formula & space group & case & functional & result & lab value \\
\hline
CaFeVO$_{5}$ & C2/c & - & a study of an altermagnet's splitting in HSE06 (with r2SCAN's k-mesh correction) & mean altermagnetic spin-splitting energy calculated with the HSE06 hybrid functional 0.030 eV & - \\
LiGaP2S6 & P-31c, #163 & - & r2SCAN+rVV10 & cell volume per atom 19.8 Å³/atom & - \\
LiIrAs & Pnma & no spin & r2SCAN meta-GGA & mass density 9.77 g/cm^3; cohesive energy of the solid 4.43 eV per atom; DOS(E$_{F}$) 0.374 per eV per atom & - \\
alpha-elemental boron & R$\bar{3}$m & - & GGA-PBE & elastic shear modulus 200 GPa; Young's modulus 457 GPa & B (phase not stated): shear modulus 201 GPa (ceramic, ultrasonic velocity), Young's modulus 400 GPa (fiber) \\
La$_{2}$BeP$_{4}$ & I$\bar{4}$2d & - & r2SCAN meta-GGA & theoretical smallest direct gap 0.64 eV & - \\
RuB & I41md & - & r2SCAN meta-GGA & mass density 9.18 g/cm^3; energy relative to competing phases 80 meV/atom; cohesive energy of the solid 6.52 eV per atom; DOS(E$_{F}$) 0.61 per eV per atom & - \\
AlSn$_{2}$PO$_{6}$ & P$\bar{3}$1c & start: r²SCAN & G0W0@r2SCAN & minimum direct G0W0 band gap (r2SCAN starting point) 4.37 eV; energy difference between the lowest direct and fundamental quasiparticle gaps (G₀W₀, r²SCAN starting point) 1.64 eV & - \\
Heusler LiPd$_{2}$Ge & Fm$\bar{3}$m & - & GGA-PBE & total magnetic moment per atom 0.00 μ_B/atom & - \\
RbTlBr$_{3}$ & P4mm & - & r2SCAN+rVV10 & mass density 4.71 g/cm^3; energy relative to competing phases 68 meV/atom; cohesive energy of the solid 2.71 eV per atom; DOS(E$_{F}$) 0.22 per eV per atom & - \\
Mn$_{3}$F$_{10}$ & P$\bar{1}$ & - & r2SCAN+U & E$_{f}$ -2.62 eV per atom & - \\
Ga$_{2}$V$_{3}$O$_{8}$ & C2/m & - & r2SCAN+U & mass density 4.75 g/cm^3; energy relative to competing phases 2 meV/atom & - \\
Mg$_{2}$InSbTe$_{2}$ & P3m1 & - & r2SCAN meta-GGA & mass density 4.34 g/cm^3; energy relative to competing phases 38 meV/atom; cohesive energy of the solid 2.90 eV per atom & - \\